PBEsol + transition-state theory with r2SCAN vibrations gives interstitial Si in MoSi2 (I4/mmm) (remark: the same calculation in r2SCAN missed its lab check on diffusion in compounds) a log10 of the defect's own diffusion coefficient in cm²/s at 300 °C (in the basal plane) of -5.7.